Simulation summary

| Compound | Symmetry | Case | Method | Remark | Result | measured |
|---|---|---|---|---|---|---|
| Cd2Zn4S3Se3 | P3m1 | - | HSE | - | theoretical max. energy gap near EF 1.736 eV; theoretical HOMO-LUMO gap 1.736 eV | - |
| rutile tin(IV) oxide | - | titanium atom occupying a tin lattice site, site fraction 1/8 | DD-PBE0 | - | theoretical max. energy gap near EF 4.161 eV; theoretical HOMO-LUMO gap 4.161 eV | undoped SnO2 (tetragonal, P42/mnm): band gap 3.6 eV |
| ordered In0.8Ga0.2P | I-4 | aluminum atom occupying an indium lattice site, 25% Al substitution | HSE | - | theoretical max. energy gap near EF 2.102 eV; theoretical HOMO-LUMO gap 2.102 eV | undoped In0.8Ga0.2P (alloy, F-43m): band gap 1.54 eV (single crystal, 300 K, direct, absorption) |
| W3MoS4Te4 | - | chlorine atom occupying a sulfur lattice site (site 2 of 2) in a sheet, site fraction 1/12 | HSE | - | theoretical max. energy gap near EF 1.433 eV; theoretical HOMO-LUMO gap 0.000 eV | - |
| SrTaNO2 | I4cm | sulfur atom occupying a nitrogen lattice site, site fraction 1/8 | HSE | - | theoretical max. energy gap near EF 2.574 eV; theoretical HOMO-LUMO gap 0.000 eV | undoped SrTaNO2 (I4/mcm): band gap 2.1 eV |
| CdSn2S3 | Imm2 | - | DD-PBE0 | - | theoretical max. energy gap near EF 0.773 eV; theoretical HOMO-LUMO gap 0.773 eV | - |
| FrRuF6 | R-3m | neutral vacancy on the fluorine sublattice, 24-site supercell | DD-PBE0 | - | theoretical max. energy gap near EF 4.714 eV; theoretical HOMO-LUMO gap 4.714 eV; cell spin magnetic moment 8 μ_B; highest spin magnetic moment among all atomic sites 2.010 μ_B | - |
| Mg3CdSn2O8 | C2/m | antimony atom occupying a tin lattice site, site fraction 1/4 | AK13 | - | theoretical max. energy gap near EF 2.194 eV; theoretical HOMO-LUMO gap 0.000 eV | - |
| Sr2CaPbS4 | P2/m | - | DD-RSH-CAM | - | theoretical max. energy gap near EF 3.578 eV; theoretical HOMO-LUMO gap 3.578 eV | - |
| Cd3HgS4 | P-4m2 | P substituting for S (next to 4 Cd), 1 in 16 | GGA-PBEsol | - | theoretical max. energy gap near EF 0.432 eV; theoretical HOMO-LUMO gap 0.000 eV | - |
| ordered In0.875Al0.125As | I-4m2 | - | HSE | - | theoretical max. energy gap near EF 0.688 eV; theoretical HOMO-LUMO gap 0.688 eV | - |
| ordered Ge0.5625Si0.4375 | Cm | neutral vacancy on the germanium sublattice (site 3 of 9), 48-site supercell | HSE | - | theoretical max. energy gap near EF 0.336 eV; theoretical HOMO-LUMO gap 0.000 eV | - |
| Lu2ZnO4 | C2/m | - | HSE12 | - | theoretical max. energy gap near EF 4.923 eV; theoretical HOMO-LUMO gap 4.923 eV | - |
| silicon(IV) oxide (SiO2) | I-42d | bismuth atom occupying a silicon lattice site, site fraction 1/16 | HSE | - | theoretical max. energy gap near EF 4.068 eV; theoretical HOMO-LUMO gap 1.681 eV; cell spin magnetic moment 1 μ_B; highest spin magnetic moment among all atomic sites 0.171 μ_B | undoped SiO2 (quartz, P3121): band gap 9.0 eV (approximate) |
| ScCu4In3O8 | P2/m | neutral vacancy on the copper sublattice (site 2 of 2), 32-site supercell | revPBE0 | - | theoretical max. energy gap near EF 1.633 eV; theoretical HOMO-LUMO gap 0.000 eV; cell spin magnetic moment 1 μ_B; highest spin magnetic moment among all atomic sites 0.425 μ_B | - |
| Cs2HfF4Cl2 | C2/m | - | DFT-LDA | - | theoretical max. energy gap near EF 5.474 eV; theoretical HOMO-LUMO gap 5.474 eV | - |
| CdSn7O8 | Amm2 | - | HSE06+D3(BJ) | - | theoretical max. energy gap near EF 0.390 eV; theoretical HOMO-LUMO gap 0.390 eV | - |
| GaAl3P2As2 | P-4m2 | tin atom occupying an aluminum lattice site (next to 4 As), site fraction 1/12 | AM05 | - | theoretical max. energy gap near EF 1.145 eV; theoretical HOMO-LUMO gap 0.000 eV | - |
| Y7CoI12 | R-3 | neutral vacancy on the iodine sublattice (site 1 of 2), 40-site supercell | HSE | doubtful: the cells may be in different spin or electronic states, so their differences needn't come from the stated change | theoretical max. energy gap near EF 0.505 eV; theoretical HOMO-LUMO gap 0.505 eV; highest spin magnetic moment among all atomic sites 1.238 μ_B | - |
| wurtzite-stannite copper zinc silicon selenide | - | - | HSE03 | - | theoretical max. energy gap near EF 1.495 eV; theoretical HOMO-LUMO gap 1.495 eV | band gap 2.2 eV (wurtz-stannite, indirect, E parallel to c, extrapolated to 0 K) |
| SrI4 | P-1 | - | B3LYP | - | theoretical max. energy gap near EF 2.648 eV; theoretical HOMO-LUMO gap 2.648 eV | - |
| Mg2CdZnO4 | I-42m | - | WC | - | theoretical max. energy gap near EF 1.343 eV; theoretical HOMO-LUMO gap 1.343 eV | - |
| ZrTi2Sn2S10 | P3m1 | nitrogen atom occupying a sulfur lattice site (site 6 of 10), site fraction 1/30 | DD-r²SCANH | - | theoretical max. energy gap near EF 1.124 eV; theoretical HOMO-LUMO gap 1.124 eV; cell spin magnetic moment 1 μ_B; highest spin magnetic moment among all atomic sites 0.764 μ_B | - |
| InSiTe3 | P-31m | - | HSE | - | theoretical max. energy gap near EF 0.967 eV; theoretical HOMO-LUMO gap 0.967 eV | - |
| rubidium tetracyanoborate (RbBC4N4) | I4_1/a | - | DD-r²SCANH | - | theoretical max. energy gap near EF 10.72 eV; theoretical HOMO-LUMO gap 10.72 eV | - |
| CuAl3As2Se2 | P-4m2 | antimony atom occupying an arsenic lattice site, site fraction 1/8 | evGW0@r²SCAN | - | theoretical max. energy gap near EF 1.490 eV; theoretical HOMO-LUMO gap 1.490 eV | - |
| Sc2CrH6 | Fm-3m | neutral vacancy on the hydrogen sublattice, 36-site supercell | HSE | - | theoretical max. energy gap near EF 1.312 eV; theoretical HOMO-LUMO gap 1.312 eV; cell spin magnetic moment 1 μ_B | - |
| RbKAuP | Ama2 | arsenic atom occupying a phosphorus lattice site, site fraction 1/8 | r²SCAN | - | theoretical max. energy gap near EF 1.180 eV; theoretical HOMO-LUMO gap 1.180 eV | - |
| zinc polonide (ZnPo) | F-43m | neutral vacancy on the polonium sublattice, 32-site supercell | HSE | - | theoretical max. energy gap near EF 1.012 eV; theoretical HOMO-LUMO gap 1.012 eV | - |
| ThTlTe2Cl | P-1 | bromine atom occupying a chlorine lattice site, site fraction 1/6 | r²SCAN | - | theoretical max. energy gap near EF 1.825 eV; theoretical HOMO-LUMO gap 1.825 eV | - |
| AcFI2 | - | nanosheet | HSE | - | theoretical max. energy gap near EF 4.435 eV; theoretical HOMO-LUMO gap 4.435 eV | - |
| ilmenite cadmium metastannate | - | silver atom occupying a tin lattice site, 12.5% Ag substitution | HSE | - | theoretical max. energy gap near EF 1.318 eV; theoretical HOMO-LUMO gap 0.000 eV; cell spin magnetic moment 1 μ_B; highest spin magnetic moment among all atomic sites 0.442 μ_B | undoped CdSnO3 (ilmenite, R-3): band gap 3.07 eV |